Crystal; Case; Method; Remark; Valence band edge of the top half of the slab, referenced to the vacuum level [eV]; LUMO level of the upper half of the slab relative to vacuum [eV]
GaN(0001) surface with 3/4 ML OH and 1/4 ML H2O atop Ga, after substitution of Br for 8.6 OH per nm²; surface area of 1.05 nm² per cell; HSE06//r2SCAN+rVV10; "a rebuilt layer, which a real surface needn't reach; the polar slab has an unscreened field; the starting surface has a lower form"; -7.24; -3.76
a rearranged form of bare monoclinic ZrO2(001), after adsorbing 2.8 HBr per nm²; 1.07 nm² cell; r2SCAN+rVV10; a rebuilt layer, which a real surface needn't reach; -7.35; -3.56
initially bare Si(111), with adatoms and rest atoms (2×2), after adsorbing 5.9 HCl per nm²; 1.53 nm² cell; r2SCAN+rVV10; "a rebuilt layer, which a real surface needn't reach; this method missed its lab check on level shifts"; -5.51; -4.21
Cl-covered buckled-dimer Si0.5Ge0.5(100)-p(2×2) (9.8 Cl per nm², starting from the bare surface); surface area of 1.23 nm² per cell; r2SCAN+rVV10; "a rebuilt layer, which a real surface needn't reach; one random arrangement of the alloy; this method missed its lab check on level shifts"; -5.64; -4.54
initially clean rutile GeO2(110) with 3.7 O atoms per nm² each replaced by 2 Br atoms; surface area of 1.07 nm² per cell; r2SCAN+rVV10; "a rebuilt layer, which a real surface needn't reach; sensitive to the slab's thickness; this coverage is unstable against its neighbours, or a lower structure was missed"; -7.20; -5.32
m-WO3(001), clean before modification, with 2.8 O nm⁻² converted to 2 Br each; surface area of 1.08 nm² per cell; HSE06//r2SCAN+rVV10; -; -7.63; -6.29
initially unpassivated 4H-SiC(11-20) with 1.9 nm⁻² adsorbed I; surface area of 1.07 nm² per cell; HSE06//r2SCAN+rVV10; r2SCAN+rVV10 missed its lab check on level shifts; -5.79; -4.23
restructured, hydroxylated tetragonal-phase SrTiO3(001) slab, SrO-terminated, with OH bridging pairs of Sr and lattice OH, 1.7 OH per square nanometre swapped for Br; surface area of 1.21 nm² per cell; HSE06//r2SCAN+rVV10; -; -7.26; -3.50
diamond(100)-(2×1), with one H on each dimer atom; 1.01 nm² cell; r2SCAN+rVV10; -; -4.39; -0.44